DFT results

At the r2SCAN+SOC level, Nb8Ni3Ru in C2/m (-3% biaxial strain in the (001) plane) shows a V/N of 15.3 Å3/atom.
At the r2SCAN+D3(BJ) level, MgRuPdIn in F-43m (-1.6% biaxial strain in the (111) plane) shows a V/N of 15.4 Å3/atom.